First-principles data

## the gas-phase dissociative ionization e⁻ + AuCl2 → AuCl + Cl⁺ + 2 e⁻
CCSD(T)//ωB97X-D3(BJ) results
remark: not checked against measurements
minimum energy thermochemically required for the reaction at 0 K: 15.26 eV

## gas-phase SeCl⁺ production via e⁻ + Se(CF3)Cl → SeCl⁺ + CF3 + 2e⁻
PBE0-D3(BJ)//ωB97X-D3(BJ) results
remark: not checked against measurements
minimum energy thermochemically required for the reaction at 0 K: 11.69 eV

## the gas-phase dissociative ionization e⁻ + Si(OH)2(OMe)2 → Si(OH)(OMe)2⁺ + OH + 2 e⁻
ωB97M-V//ωB97X-D3(BJ) results
remark: not checked against measurements
minimum energy thermochemically required for the reaction at 0 K: 12.07 eV

## HfF2 + F⁺ + 2e⁻ channel in the electron ionization of gas-phase HfF3
ωB97M-V//ωB97X-D3(BJ) results
remark: not checked against measurements; the spin-orbit correction may lower a closed shell slightly too much
minimum energy thermochemically required for the reaction at 0 K: 24.00 eV

## gas-phase dissociative electron attachment e⁻ + GaMe2(NSi2H6) → GaMe(NSi2H6) + CH3⁻
CCSD(T)//ωB97X-D3(BJ) results
remark: not checked against measurements
minimum energy thermochemically required for the reaction at 0 K: 3.23 eV

## TaF3Cl + Cl⁺ + 2e⁻ channel in the electron ionization of gas-phase TaF3Cl2
PBE0-D3(BJ)//ωB97X-D3(BJ) results
remark: not checked against measurements
minimum energy thermochemically required for the reaction at 0 K: 17.12 eV

## the gas-phase dissociative electron attachment e⁻ + ZrCl2Br → ZrCl2 + Br⁻
r²SCAN-D4//ωB97X-D3(BJ) results
remark: not checked against measurements
minimum energy thermochemically required for the reaction at 0 K: 1.32 eV

## dissociative attachment process e + RuF(CO)3 → F + Ru(CO)3⁻ in the gas phase
PBE0-D3(BJ)//ωB97X-D3(BJ) results
remark: not checked against measurements
minimum energy thermochemically required for the reaction at 0 K: 2.32 eV

## gas-phase dissociative electron attachment e⁻ + GaF3(SMe2) → GaF3⁻ + Me2S
ωB97M-V//ωB97X-D3(BJ) results
remark: not checked against measurements
minimum energy thermochemically required for the reaction at 0 K: -0.53 eV

## gas-phase dissociative electron attachment e⁻ + EtSH → CH2CH2SH + H⁻, parent molecule: ethanethiol
r²SCAN-D4//ωB97X-D3(BJ) results
remark: not checked against measurements
minimum energy thermochemically required for the reaction at 0 K: 3.35 eV

## the gas-phase ion-pair formation e⁻ + GeH2(NMe2)2 → GeH(NMe2)2⁺ + H⁻ + e⁻
r²SCAN-D4//ωB97X-D3(BJ) results
remark: not checked against measurements
minimum energy thermochemically required for the reaction at 0 K: 8.48 eV

## the gas-phase dissociative ionization e⁻ + SiHClI → SiHI⁺ + Cl + 2 e⁻
CCSD(T)//ωB97X-D3(BJ) results
remark: not checked against measurements
minimum energy thermochemically required for the reaction at 0 K: 12.02 eV

## electron-impact fragmentation of ReO(NH2) gas into the cation Re(NH2)⁺ and the atomic anion O⁻
r²SCAN-D4//ωB97X-D3(BJ) results
remark: not checked against measurements
minimum energy thermochemically required for the reaction at 0 K: 12.65 eV

## gas-phase dissociative electron attachment e⁻ + AsMe2Ph → AsMe2 + Ph⁻
ωB97M-V//ωB97X-D3(BJ) results
remark: not checked against measurements
minimum energy thermochemically required for the reaction at 0 K: 2.10 eV

## gas-phase dissociative ionization e⁻ + nPrCHO → CH3CH2CHCHO⁺ (rearranged) + H + 2 e⁻, parent molecule: butanal
PBE0-D3(BJ)//ωB97X-D3(BJ) results
minimum energy thermochemically required for the reaction at 0 K: 10.47 eV

## gas-phase dissociative ionization e⁻ + GaCl3(thf) → GaCl2(thf) + Cl⁺ + 2 e⁻, thf: tetrahydrofuran
B2GP-PLYP-D3(BJ)//ωB97X-D3(BJ) results
remark: not checked against measurements
minimum energy thermochemically required for the reaction at 0 K: 17.39 eV